CdO2Zn (R3m, No. 160) by PET-OMat-S (machine-learned potential) -> bulk modulus B 102 GPa